Calculated properties

| Formula | Space group | System | Functional | Remark | Result |
|---|---|---|---|---|---|
| Sn interstitial in hydrogenated amorphous silicon carbonitride (a-SiCN:H, 39 at.% H) | - | q = 0, ensemble mean over amorphous models, lowest-energy site in each | r²SCAN+rVV10 on r²SCAN geometries | not checked against measurements; the glass is a bond-switching model | solution energy referenced to bulk Sn 1.13 eV; E_sol (ref. free Sn atom) -2.26 eV |
| copper | Fm-3m | O at an interstitial site, lowest-energy site, O coordinated by 6 Cu, relative to gas-phase O2 | r²SCAN | this method missed its lab check on heats of solution | energy of solution ΔE_sol (ZPE not included) 0.07 eV; heat of solution with zero-point correction 0.09 eV |
| Ru2Al3 intermetallic | I4/mmm | F at an interstitial site, lowest-energy site, F coordinated by 3 Al and 1 Ru, relative to gas-phase F2 | PBEsol on rescaled r²SCAN geometries | not checked against measurements | energy of solution ΔE_sol (ZPE not included) -0.19 eV; E_sol incl. r2SCAN ZPE -0.17 eV |
| ruthenium aluminide | Pm-3m | He bound to the Al vacancy, He next to 7 Al and 7 Ru, one Ru atom moved from its own site to a site of Al, including the vacancy's formation, He taken from He gas, removed Al referred to the pure element | r²SCAN | not checked against measurements | energy of solution ΔE_sol (ZPE not included) 5.54 eV; heat of solution with zero-point correction 5.62 eV |
| nickel monosilicide | Pnma | F bound to the Ni vacancy, F neighboring 2 Si, incl. Ni vacancy formation, μ_F from HF with H2 as product, μ_Ni from pure Ni | r²SCAN+rVV10 on rescaled r²SCAN geometries | not checked against measurements | energy of solution ΔE_sol (ZPE not included) 3.57 eV; E_sol incl. r2SCAN ZPE 3.51 eV |
| titanium nitride | Fm-3m | S at an interstitial site, minimum-energy configuration, S_N plus kicked-out N, S coordination 6 Ti + 6 N, off-lattice host N, μ_S from H2S (reactant) and H2 (product) | RPBE on rescaled r²SCAN geometries | not checked against measurements; the small cell strains the interstitial, raising its energy | energy of solution ΔE_sol (ZPE not included) 7.27 eV; E_sol incl. r2SCAN ZPE 7.22 eV |
| an extra Si atom in amorphous Ru70Ta30 | - | relaxed from the largest voids, mean over sites | r²SCAN | not checked against measurements; a learned potential made the glass | solution energy referenced to bulk Si -1.31 eV |
| hafnium nitride | Fm-3m | Ru-for-N substitution, chemical potentials bounded by the elemental phases or spontaneous vacancy formation, competing compounds not considered | optB86b-vdW on r²SCAN geometries | not checked against measurements | defect formation energy of dissolved Ru, Hf-rich chemical potentials, bulk Ru reference 4.03 eV; defect formation energy of dissolved Ru, N-rich chemical potentials, bulk Ru reference 5.69 eV |